Calculated properties

rev-vdW-DF2 run on AlBr3* → AlBr2* + Br* on W(110) finished: transition-state Al–Br bond length for the bond being broken = 2.56 Å, abs(ν_imag) at the TS, rigid slab = 24 cm⁻¹, net Bader charge of the adsorbate at the transition state = -0.32 e, ΔZPE‡ (forward) = -0.01 eV
PBE0-D3(BJ) on r2SCAN+rVV10 geometries run on a-ZrSiO4, reaction Si-O + H2O → Si-OH + H-O of one molecule with one Si-O bond, at one 1.64 Å bond picked as typical, with the attacked Si bonded to 4 O, and the leaving O to 1 Si and 2 Zr at angles of 113° and 132° to the bond (remark: the same calculation in r2SCAN+rVV10 missed its lab check on reaction energies; a learned potential made the glass; other bonds change too; the search is unsure in glasses with a metal) finished: energy change on reaction, starting from the free gas and the gas-free glass (negative when favoured) = 0.19 eV